Simulation summary

With PBE0-D3(BJ)/SMD//B3LYP-D4, we obtain for the aqueous oxidation of the Si-H bond of Si-H on the dimer of a nine-atom cage cut from Si(100) and capped with H (a cluster model of silicon) by peracetic acid with HF (3 more explicit waters, c(etchant) = 1 mol/L, etchant preassembled, oxidation in one step) (remark: this method missed its lab check; the change with temperature is unreliable; another saddle is lower in this method) a log10 of the pseudo-first-order Eyring rate constant per bond in s⁻¹ at 80 °C and 1 mol/L preassociated etchant of -5.3.
Calculations on the Si-O bond-breaking step in wet etching of SiO2 (modeled by the SiF3-OSiH3 cluster) by liquid water (model with 4 extra explicit waters, reacting associatively in pure water) with ωB97M-V/C-PCM//B3LYP-D4 (remark: this method missed its lab check; the change with temperature is unreliable) yield a base-10 logarithm of the per-bond Eyring rate (s⁻¹) in neat water at 80 °C of 5.6 and a base-10 logarithm of the per-bond Eyring rate (s⁻¹) in neat water at 160 °C of 5.4.
With ωB97M-V/C-PCM//B3LYP-D4, we obtain for Ge-Si bond oxidation in an aqueous medium with H2SO5 as the oxidizing agent (SiGe represented by a GeH(SiH3)2-SiH3 cluster) (3 more explicit waters, c(etchant) = 1 mol/L, etchant preassembled, oxidation in one step) (remark: this method missed its lab check; the change with temperature is unreliable; probably too high, as this functional overestimates saddles with a long O-O bond; ωB97M-V's barriers for Ge and SiGe are far above those from measured etch rates) a log10 of the pseudo-first-order Eyring rate constant per bond in s⁻¹ at 80 °C and 1 mol/L preassociated etchant of -9.4 and a log10 of the pseudo-first-order Eyring rate constant per bond in s⁻¹ at 130 °C and 1 mol/L preassociated etchant of -7.7.
Calculations on the splitting of the germanium model compound Ge(OH)3-GeH3 at the Ge-Ge bond by the NH2O⁻ anion in water (plus 3 explicit H2O, etchant conc. 1 M, proceeding associatively) with ωB97M-V/C-PCM//B3LYP-D4 (remark: this method missed its lab check; the change with temperature is unreliable; ωB97M-V's barriers for Ge and SiGe are far above those from measured etch rates) yield a log10 of the Eyring rate constant per bond (s⁻¹) at 80 °C and 1 M etchant of 1.8.
Calculations on wet-chemical oxidation of the Si-Si bond in the silicon model cluster SiH3-SiH3 by aqueous H2SO5 (3 more explicit waters, c(etchant) = 1 mol/L, etchant preassembled, oxidation in one step) with LC-ωPBE-D3(BJ)/SMD//B3LYP-D4 (remark: this method missed its lab check; the change with temperature is unreliable) yield a log10 of the pseudo-first-order Eyring rate constant per bond in s⁻¹ at 80 °C and 1 mol/L preassociated etchant of -10.6 and a log10 of the pseudo-first-order Eyring rate constant per bond in s⁻¹ at 130 °C and 1 mol/L preassociated etchant of -8.7.
Calculations on the aqueous oxidation of the Si-Sb bond of SiF3-SbH2 (a cluster model of antimony-doped silicon) by H2O2 (3 additional explicit water molecules, 1 M etchant, stepwise oxidation) with LC-ωPBE-D3(BJ)/SMD//B3LYP-D4 (remark: this method missed its lab check; the change with temperature is unreliable) yield a log10 of the Eyring rate constant per bond (s⁻¹) at 80 °C and 1 M etchant of 0.1.
Calculations on aqueous-phase Ge–Cl scission of Ge(OH)3-Cl by HCl (associative mechanism, 3 additional explicit waters, preformed etchant complex at 1 mol/L) with LC-ωPBE-D3(BJ)/SMD//B3LYP-D4 (remark: this method missed its lab check; the change with temperature is unreliable) yield a log10 of the pseudo-first-order Eyring rate constant per bond in s⁻¹ at 80 °C and 1 mol/L preassociated etchant of 6.9.
Calculations on the wet acid-etch step in which aqueous H3O⁺ hydrolyses the Si-O bond of Si(C2H5)(CH3)2-OSiH3 (silylated oxide or low-k film cluster model) (direct reaction in 1 M etchant without forming an adduct, 3 extra explicit solvent waters) with PBE0-D3(BJ)/SMD//B3LYP-D4 (remark: this method missed its lab check; the change with temperature is unreliable; probably too high, as the hydronium must stay beside the bond) yield a log10 of the Eyring rate constant per bond (s⁻¹) at 80 °C and 1 M etchant of -3.9 and a log10 of the Eyring rate constant per bond (s⁻¹) at 160 °C and 1 M etchant of -2.4.